According to ωB97X-D3(BJ), gaseous LaH(iPr)2⁻ (doublet, rearranged, anion of: hydridodiisopropyllanthanum) has a net Hirshfeld charge on the La atom of 0.09 e and a Hirshfeld ρ_s(La) of 0.86.

According to ωB97X-D3(BJ), gaseous La(OH)(OiPr)2⁺ (doublet, cation of: hydroxodiisopropoxolanthanum) has a net Hirshfeld charge on the La atom of 1.13 e, a Hirshfeld (stockholder) charge of coordinated OH of -0.28 e, a least positive Hirshfeld charge on one isopropoxo ligand of -0.20 e, a most positive Hirshfeld charge on one isopropoxo ligand of 0.34 e, a Hirshfeld ρ_s(La) of 0.01 and an integrated spin density on the OH ligand (Hirshfeld partitioning) of 0.00.